Calculated properties

When CoO$_{5}$SrTa in C2/c is calculated with r2SCAN+U (remark: elastically unstable), the single-crystal elastic constant C46 is 39.9 GPa.
When KTP-type thallium titanyl phosphate is calculated with r²SCAN, the single-crystal elastic constant C44 is 54.1 GPa, the single-crystal elastic constant C55 is 52.4 GPa and the single-crystal elastic constant C66 is 44.5 GPa.
When C12H12I3N2Sb in P-1 is calculated with r2SCAN+rVV10, the single-crystal elastic constant C24 is -1.5 GPa, the single-crystal elastic constant C25 is 0.1 GPa, the single-crystal elastic constant C26 is 17.7 GPa, the single-crystal elastic constant C34 is 1.0 GPa, the single-crystal elastic constant C35 is -0.6 GPa and the single-crystal elastic constant C36 is 0.7 GPa.
When CoMnTi$_{4}$ in P4/mmm is calculated with r²SCAN, the single-crystal elastic constant C11 is 219 GPa, the single-crystal elastic constant C12 is 50.4 GPa, the single-crystal elastic constant C13 is 83.8 GPa, the single-crystal elastic constant C33 is 134 GPa, the single-crystal elastic constant C44 is 84.3 GPa and the single-crystal elastic constant C66 is 47.2 GPa.
When Au$_{5}$TiZn$_{4}$ in Pmmm is calculated with r²SCAN, the single-crystal elastic constant C11 is 152 GPa, the single-crystal elastic constant C12 is 134 GPa, the single-crystal elastic constant C13 is 129 GPa, the single-crystal elastic constant C22 is 146 GPa, the single-crystal elastic constant C23 is 133 GPa and the single-crystal elastic constant C33 is 153 GPa.
When ClInO$_{3}$Te in P2$_{1}$/c is calculated with r2SCAN+rVV10, the single-crystal elastic constant C46 is -7.8 GPa.
When TaMoIrPt in Pmmm is calculated with r²SCAN, the single-crystal elastic constant C11 is 424 GPa, the single-crystal elastic constant C12 is 268 GPa, the single-crystal elastic constant C13 is 201 GPa, the single-crystal elastic constant C22 is 430 GPa, the single-crystal elastic constant C23 is 195 GPa and the single-crystal elastic constant C33 is 519 GPa.
When CoSi in C2/m is calculated with r²SCAN, the single-crystal elastic constant C46 is -6.4 GPa.